## Y2ScNiZn2 in P2/m
vdW-DF-cx results
density of states within about 0.4 eV of the Fermi level: 0.765 states/eV per atom

## FePt2Zn in P4/mmm, (1 1 0) slab, film thickness 5.9 Å
rVV10+SOC results
net magnetic moment: 0.87 μB/atom

## Pt4NiCu5, (100) film, ~13 Å thick, indexed on the ordered crystal's axes, outermost Cu replaced by Ag
BLYP results
work function: 4.24 eV

## Zr4BTe4 in C2/m, (0 1 0) slab, film thickness 5.6 Å
GGA-PBEsol results
mean distance to the nearest neighbour: 2.521 Å
distance between the film's outermost nuclei: 4.522 Å
shortest distance between two atoms: 1.715 Å

## HfCu2 in P6/mmm, (11-20) slab, film thickness 12.7 Å
vdW-DF3-opt2 results
density of states within about 0.2 eV of the Fermi level: 0.694 states/eV per atom

## YPd2Sb in P63/mmc, (10-10) slab, film thickness 11.7 Å
r2SCAN+SOC results
remark: doubtful: it includes the strain energy of another functional's geometry
surface energy: 1.38 J/m2

## PtPd3Ni4Si8 in Pm, Co on the Ni site (10-fold site), 1 out of 8
GGA-PBEsol results
density of states within about 0.4 eV of the Fermi level: 0.271 states/eV per atom

## Co3Cu in P4/mmm, (110) surface, 5.2 Å film
r²SCAN results
remark: doubtful: it includes the strain energy of another functional's geometry
surface energy: 2.25 J/m2

## RuPb8 in P-62m
MACE-MPA-0 (machine-learned potential) results
formation energy: 0.11 eV/atom

## La2AgAl7 in P4mm, Zn on the Al site (site 4 of 5), 1 out of 28
r²SCAN results
substitution energy: -0.20 eV

## MgZn3Se3Te in P3m1
GGA-PBEsol results
elastic constant C13: 34.24 GPa
elastic constant C33: 102.2 GPa
elastic constant C44: 17.85 GPa
Poisson's ratio (Hill average): 0.324
longitudinal speed of sound in a polycrystal: 4.149 km/s
transverse speed of sound in a polycrystal: 2.118 km/s

## Ni3Se4O10Cl2 in C2/m
MACE-MPA-0 (machine-learned potential) results
remark: not the ground state
shear modulus (Hill average): 25.69 GPa
Young's modulus (Hill average): 64.31 GPa
Poisson's ratio (Hill average): 0.252

## Rb2Cu2TiS4 in P42/mcm, Cd substituting for Cu, 1 in 8
r²SCAN results
net spin moment of the cell: 1 μB
largest spin moment on one atom: 0.355 μB

## MgLaAg in P-62m
BEEF-vdW results
volume: 27.0 Å³/atom

## CuSO4 (copper sulphate) in P-42c, (1 0 1) slab, film thickness 7.9 Å
PBEsol+DMFT results
calculated band gap: 3.77 eV

## CsK2Cl3 in Immm, (010) surface, 13.1 Å film
HSE results
mean distance to the nearest neighbour: 3.215 Å
distance between the film's outermost nuclei: 10.37 Å
shortest distance between two atoms: 3.160 Å